Crystal & Case & Theory & Remark & Segregation energy from its most stable site in bulk Cu (negative if bound) (most stable site) [eV] \\
\hline
Ti at the [1-10] Σ19 (331) symmetric tilt GB in fcc Cu & with 0.9 solute atoms per square nanometre & PBEsol & the same calculation in r2SCAN missed its lab check & -0.36 \\